Compound, System, Theory, Remark, Initial-state contribution to the O 1s binding energy shift from the average over O atoms in the defect-free film [eV], Initial-state O 1s core-level binding energy shift relative to the same atom in the defect-free structure [eV]
a-Ga-Zn-O (cation ratio Ga:Zn = 1:2), "O atom (bonded to 3 Zn; 3.43 Å from the defect) at an O vacancy (charge 0; the missing O was bonded to 1 Ga and 3 Zn; nearest metals Zn at 1.5 Å, Ga at 1.7 Å, Zn at 2.2 Å, Zn at 2.2 Å and Zn at 3.3 Å)", r2SCAN meta-GGA, not checked against measurements; a learned potential made the glass; with the core hole its sign may differ, -0.63, -0.03
a-Ga-Zn-O (cation ratio Ga:Zn = 2:1), "O atom (bonded to 2 Ga and 1 Zn; 3.14 Å from the defect) at an O vacancy holding one H (charge -1; as H on metal; the missing O was bonded to 2 Ga and 1 Zn; nearest metals Ga at 1.7 Å, Zn at 2.0 Å, Ga at 2.5 Å, Zn at 3.0 Å and Ga at 3.1 Å)", r2SCAN meta-GGA, "not checked against measurements; a learned potential made the glass; metals trap two of the electrons; without the cell's charged background, about 0.2 eV higher per unit of positive charge; with the core hole its sign may differ", 0.22, 0.28